First-principles data

Within RPBE + a Boltzmann size-effect model, MoB [I41/amd, No. 141] (orientation-averaged, single crystal, diffuse surface scattering (p = 0)) (remark: not checked against measurements; its bulk resistivity comes from a calculation that missed its lab check) is found to have a resistivity at 295 K for a film thickness of 5 nm of 25.3 μΩ·cm, a resistivity at 295 K for a film thickness of 10 nm of 20.0 μΩ·cm, a resistivity at 295 K for a film thickness of 20 nm of 17.3 μΩ·cm and a resistivity at 295 K for a film thickness of 50 nm of 15.7 μΩ·cm.